{"formula": "Zr₃PtPd₂Al₃", "sg": "No. 189", "xc": "PBEsol", "average volume per atom [A^3/atom]": 17.4}
{"formula": "HgAl₂SeTe₃", "sg": "No. 1", "case": "neutral missing Al atom (V_Al) (site 1 of 2), 35 atoms/cell", "xc": "r²SCAN", "net spin magnetization integrated over the cell [μB]": 1, "largest local magnetic moment (spin contribution) [μB]": 0.330}
{"formula": "CaCuSn", "sg": "P-62m", "case": "(10-10) surface, 19.1 Å film", "xc": "vdW-DF3-opt2", "density of electronic states g(E) within roughly 0.2 eV on either side of the Fermi level [states/eV per atom]": 0.513}
{"formula": "NiIn₂ (010) surface", "sg": "No. 70", "case": "t_film = 9.4 Å", "xc": "LDA", "remark": "doubtful: it includes the strain energy of another functional's geometry", "surface formation energy [J m-2]": 1.08}